Computed values

Q: What does GFN1-xTB (tight binding) give for SnGe [F-43m]?
A: The energy of mixing from Ge and Sn in the Fd-3m structure is -189.4 meV/atom.